DySm2Na3Se6 (space group C2/m) | r2SCAN+rVV10 | b-axis electron effective mass 0.44 m₀ | a-axis electron effective mass 0.44 m₀ | effective mass of electrons along the ab-plane normal 0.64 m₀
Ac3CrN5 (space group I4/mcm) | r²SCAN | electron effective mass in the ab plane 0.69 m₀ | conduction-band effective mass along c 5.3 m₀
Mg2CuCl6 (space group C2/m) | r2SCAN+rVV10 | b-axis electron effective mass 2.3 m₀ | a-axis electron effective mass 2.5 m₀
Al3Na5F14 (space group P4/mnc) | r²SCAN | electron effective mass in the ab plane 0.57 m₀ | conduction-band effective mass along c 0.58 m₀
C12H6Br4 (space group C2/c) | r2SCAN+rVV10 | conduction-band effective mass along c 0.87 m₀ | b-axis electron effective mass 2.0 m₀ | electron effective mass perpendicular to the bc plane 39 m₀
GaCmTeO6 (space group P-31c) | r²SCAN | electron effective mass in the ab plane 0.42 m₀ | conduction-band effective mass along c 0.52 m₀
Ca6N3IF2 (space group P-3m1) | r²SCAN | electron effective mass in the ab plane 0.50 m₀ | conduction-band effective mass along c 0.54 m₀
C11H10Cl2N2NiO (space group P-1) | r2SCAN+rVV10 | a-axis electron effective mass 4.9 m₀
Sn2ZnCdCs4 (space group C2/m) | r²SCAN | b-axis electron effective mass 0.49 m₀ | m_e* at 17° from the (100) plane normal 0.64 m₀ | m_e* at 17° from c 0.96 m₀
C10H8N14Zn (space group P-1) | r2SCAN+rVV10 | electron effective mass along a direction 8° from [01−1] 9.4 m₀ | electron effective mass at 12° from the a axis 13 m₀ | electron effective mass at 23° from the normal to the ac plane 22 m₀
SnCdCs2F6 (space group P4/mmm) | r²SCAN | electron effective mass in the ab plane 0.63 m₀ | conduction-band effective mass along c 0.40 m₀
LiXe3F12As (space group P21) | r2SCAN+rVV10 | electron effective mass along a direction 20° from [10−1] 2.0 m₀ | electron effective mass along a direction 20° from [101] 2.6 m₀ | b-axis electron effective mass 24 m₀
ZnK2S2 (space group Ibam) | r2SCAN+rVV10 | conduction-band effective mass along c 0.29 m₀ | a-axis electron effective mass 0.31 m₀ | b-axis electron effective mass 0.34 m₀
Rb3Pm2DyO6 (space group C2/m) | r²SCAN | m_e* at 9° from c 0.63 m₀ | conduction-band effective mass normal to that direction 0.60 m₀
InBaF5 (space group P212121) | r²SCAN | b-axis electron effective mass 0.53 m₀ | a-axis electron effective mass 0.56 m₀ | conduction-band effective mass along c 0.71 m₀
RbAsClF3 (space group P-1) | r²SCAN | electron effective mass at 12° from the a axis 2.7 m₀ | electron effective mass at 16° from the normal to the ac plane 14 m₀
PbHg2CdF8 (space group I-4m2) | r²SCAN | electron effective mass in the ab plane 1.8 m₀ | conduction-band effective mass along c 1.9 m₀
RuPtYBa3O9 (space group C2/m) | r²SCAN | b-axis electron effective mass 0.99 m₀ | m_e* at 7° from c 33 m₀
Cs2KHTe (space group P4/mmm) | r2SCAN+rVV10 | electron effective mass in the ab plane 0.45 m₀ | conduction-band effective mass along c 0.49 m₀
Os4Ba11O24 (space group I41/a) | r²SCAN | electron effective mass in the ab plane 15 m₀ | conduction-band effective mass along c 11 m₀
LuAM (Al2Lu4O9) | r²SCAN | m_e* at 26° from the (100) plane normal 0.42 m₀ | conduction-band effective mass normal to that direction 0.43 m₀
LiBaYS3 (space group Cmcm) | r²SCAN | a-axis electron effective mass 0.33 m₀ | b-axis electron effective mass 0.60 m₀ | conduction-band effective mass along c 0.82 m₀
UAu2K2Se4 (space group C2/m) | r2SCAN+rVV10 | b-axis electron effective mass 1.5 m₀ | electron effective mass along a direction 8° from [10−1] 1.8 m₀ | electron effective mass along a direction 29° from [101] 5.8 m₀
WRbSbO6 (space group Ima2) | r²SCAN | b-axis electron effective mass 1.7 m₀ | a-axis electron effective mass 2.4 m₀ | conduction-band effective mass along c 2.6 m₀